Compound & Case & Functional & Remark & Thermochemical threshold E_th(0 K) [eV] \\
\hline
the gas-phase ion-pair formation e⁻ + WF2Cl4 → WFCl4⁺ + F⁻ + e⁻ & - & B2GP-PLYP-D3(BJ)//ωB97X-D3(BJ) & not checked against measurements & 9.11 \\
NbCl₃(NCO) + Cl⁻ channel of DEA to gaseous NbCl₄(NCO) & - & ωB97M-V//ωB97X-D3(BJ) & not checked against measurements & -0.75 \\
the gas-phase dissociative ionization e⁻ + GeH3(OiPr) → GeH3⁺ + OiPr + 2 e⁻ & - & B2GP-PLYP-D3(BJ)//ωB97X-D3(BJ) & not checked against measurements & 11.73 \\
gas-phase dissociative electron attachment e⁻ + SbH2(NEtMe) → SbH2⁻ + NEtMe & - & ωB97M-V//ωB97X-D3(BJ) & not checked against measurements & 0.66 \\
gas-phase ion-pair formation e⁻ + c-C3H6 → C3H5⁺ (SMILES [CH]1CC1) (rearranged) + H⁻ + e⁻ & parent molecule: cyclopropane & r²SCAN-D4//ωB97X-D3(BJ) & not checked against measurements & 10.75 \\
polar dissociation of an isolated GaClI molecule to GaCl⁺ and I⁻ by electron impact & - & r²SCAN-D4//ωB97X-D3(BJ) & not checked against measurements & 7.95 \\
electron-induced cleavage of a free Mo(CO)₅(PF₃) molecule into neutral Mo(CO)₄(PF₃), the CO⁺ fragment ion and 2 outgoing electrons & - & PBE0-D3(BJ)//ωB97X-D3(BJ) & not checked against measurements & 15.76 \\
YI + I⁻ channel of DEA to gaseous YI₂ & - & PBE0-D3(BJ)//ωB97X-D3(BJ) & not checked against measurements & 0.82 \\